Simulation summary

Q: What does r²SCAN+rVV10 with independent particles and G0W0's gap, where absorption reaches 1 per μm give for triclinic CsLiBe2Cl6 (P1, #1) (gap: G0W0, wavelength: 157, thickness: 500)?
A: The photon energy at which the absorption coefficient reaches 1 μm⁻¹ is 9.66 eV.

Q: What does r²SCAN with independent particles and r²SCAN's gap, where absorption reaches 1 per μm give for monoclinic Pb(SCN)2 (lead dithiocyanate) (C2/c, #15) (gap: own, wavelength: 589, thickness: 500) (remark: by direct transitions alone, 0.11 eV above the indirect gap)?
A: The photon energy at which the absorption coefficient reaches 1 μm⁻¹ is 3.04 eV.

Task: estimate the r²SCAN+rVV10 with independent particles and HSE06's gap, where absorption reaches 1 per μm result for monoclinic Rb6Zn2O5 (C2/m, #12) (remark: by direct transitions alone, 0.14 eV above the indirect gap).
Answer: photon energy at which the absorption coefficient reaches 1 μm⁻¹ 3.02 eV

Task: estimate the r²SCAN with independent particles and HSE06's gap, where absorption reaches 1 per μm result for tetragonal KGa5Sn8O16 (I-4, #82) (remark: by direct transitions alone, 0.08 eV above the indirect gap).
Answer: photon energy at which the absorption coefficient reaches 1 μm⁻¹ 3.27 eV

Task: estimate the r²SCAN with independent particles and HSE06's gap, where absorption reaches 1 per μm result for orthorhombic KAg3O2 (Ibam, #72) (remark: 0.89 eV above the gap).
Answer: photon energy at which the absorption coefficient reaches 1 μm⁻¹ 2.64 eV

Q: What does r²SCAN with independent particles and r²SCAN's gap, where absorption reaches 1 per μm give for tetragonal LiAgSr2O4 (P4/mmm, #123) (remark: by direct transitions alone, 0.88 eV above the indirect gap)?
A: The photon energy at which the absorption coefficient reaches 1 μm⁻¹ is 1.95 eV.

Task: estimate the r²SCAN+rVV10 with independent particles and HSE06's gap, where absorption reaches 1 per μm result for tetragonal K3In5Se8 (P422, #89) (remark: by direct transitions alone, 0.07 eV above the indirect gap).
Answer: photon energy at which the absorption coefficient reaches 1 μm⁻¹ 2.55 eV

Task: estimate the r²SCAN with independent particles and HSE06's gap, where absorption reaches 1 per μm result for triclinic Hg3TiMoO2F8 (P1, #1) (remark: by direct transitions alone, 0.11 eV above the indirect gap).
Answer: photon energy at which the absorption coefficient reaches 1 μm⁻¹ 3.42 eV

Q: What does r²SCAN+rVV10 with independent particles and r²SCAN+rVV10's gap, where absorption reaches 1 per μm give for CsMg2BiH2 (P-3m1) (remark: by direct transitions alone, 0.15 eV above the indirect gap)?
A: The photon energy at which the absorption coefficient reaches 1 μm⁻¹ is 1.85 eV.

Q: What does an independent-particle absorption spectrum (r²SCAN+D4, shifted to HSE06's gap) give for monoclinic Si4OCl4 (P2/m, #10) (remark: by direct transitions alone, 0.28 eV above the indirect gap)?
A: The photon energy at which the absorption coefficient reaches 1 μm⁻¹ is 2.37 eV.

Task: estimate the r²SCAN+rVV10 with independent particles and HSE06's gap, where absorption reaches 1 per μm result for orthorhombic CdInBr3 (Pnma, #62) (remark: by direct transitions alone, 0.45 eV above the indirect gap).
Answer: photon energy at which the absorption coefficient reaches 1 μm⁻¹ 3.12 eV

Q: What does r²SCAN+rVV10 with independent particles and HSE06's gap, where absorption reaches 1 per μm give for monoclinic Ge2ICl3 (Pm, #6)?
A: The photon energy at which the absorption coefficient reaches 1 μm⁻¹ is 3.34 eV.

Q: What does r²SCAN with independent particles and r²SCAN's gap, where absorption reaches 1 per μm give for tetragonal RbAg2HS2 (I4mm, #107) (remark: by direct transitions alone, 0.22 eV above the indirect gap)?
A: The photon energy at which the absorption coefficient reaches 1 μm⁻¹ is 1.55 eV.

Q: What does r²SCAN with independent particles and HSE06's gap, where absorption reaches 1 per μm give for orthorhombic Sb4O5 (Imm2, #44) (remark: by direct transitions alone, 0.08 eV above the indirect gap)?
A: The photon energy at which the absorption coefficient reaches 1 μm⁻¹ is 3.18 eV.

Task: estimate the r²SCAN+rVV10 with independent particles and r²SCAN+rVV10's gap, where absorption reaches 1 per μm result for orthorhombic CsAuO2 (Cmcm, #63) (remark: by direct transitions alone, 0.96 eV above the indirect gap).
Answer: photon energy at which the absorption coefficient reaches 1 μm⁻¹ 2.93 eV

Task: estimate the r²SCAN with independent particles and HSE06's gap, where absorption reaches 1 per μm result for Ba3MoO6 (Fm-3m) (gap: HSE06, wavelength: 589, thickness: 500) (remark: by direct transitions alone, 0.28 eV above the indirect gap).
Answer: photon energy at which the absorption coefficient reaches 1 μm⁻¹ 3.57 eV